Computed values

optB88-vdW//r²SCAN+rVV10 predicts that the reaction [C8H17S]* + Hf(NMe2)4 → NMe2* + [C8H17S]Hf(NMe2)3 (Hf(NMe2)4 = tetrakis(dimethylamido)hafnium) at a full inhibitor layer of 1-octanethiol (bound by OctSH + OH* → C8H17S* + H2O; 4.2 per nm²) on a-HfO$_2$ (6.7 OH/nm²) (1.19 nm² cell) (remark: not checked against measurements; one patch of a glass that a learned potential made) has a reaction energy (from the separated reactants to the adsorbed products) of 2.03 eV.
optB88-vdW//r²SCAN+rVV10 gives the reaction MoO2Cl2 → MoO2Cl2* (between the inhibitors) at a full inhibitor layer of isopropanol (bound by iPrOH → C3H7O* + ½ H2; 5.0 per nm²), less one molecule per cell, on TiN(100) (clean surface) (1.78 nm² cell) (remark: not checked against measurements) a reaction energy (from the separated reactants to the adsorbed products) of -3.57 eV.
rev-vdW-DF2//r²SCAN+rVV10 predicts that the reaction CCTBA → Co2(CO)5(C6H10)* + CO* (CCTBA = dicobalt hexacarbonyl tert-butylacetylene) at a full inhibitor layer of (dimethylamino)trimethylsilane (bound by SiMe3(NMe2) → SiC5H14N* + ½ H2; 1.9 per nm²) on clean Ru(0001) (1.57 nm² cell) (remark: not checked against measurements; the inhibitors move aside, over an unknown barrier) has a reaction energy (from the separated reactants to the adsorbed products) of -3.42 eV.
r²SCAN+rVV10 gives the reaction O-H* + Hf(MeCp)2Me(OMe) → O-Hf(MeCp)2(OMe)* + CH4 (Hf(MeCp)2Me(OMe) = methoxo(methyl)bis(methylcyclopentadienyl)hafnium) on dried amorphous SiO2, with strained, exposed Si and 1.4 free OH per nm² (1.45 nm² cell) (remark: not checked against measurements; one patch of a glass that a learned potential made; the slab has a lower form) a reaction energy (from the separated reactants to the adsorbed products) of -2.64 eV, a reaction energy (from the separated reactants to the separated products) of -2.50 eV, a reaction energy (from the separated reactants to the separated products, with the surface annealed) of -2.68 eV and a desorption energy of the gaseous product of 0.14 eV.